Compound	Case	Theory	Remark	Φ_coated − Φ_uncoated [eV]
clean copper (100) surface	ordered monolayer of the alkyne C10H18 (R-C≡CH → RCC* + ½ H2, R = octyl), molecules packed at 3.94 per nm², 1 to a cell	r²SCAN+rVV10 on rev-vdW-DF2 geometries	this kind of calculation missed its lab check; such changes were mostly too negative	-1.59